Simulation summary

At the perturbation theory (r2SCAN) level, ZnAs2 [P21/c] (temperature: 900, bands: hse06, carriers: electrons, doping: 19) shows an electronic relative permittivity ε_el provided to AMSET of 11.5.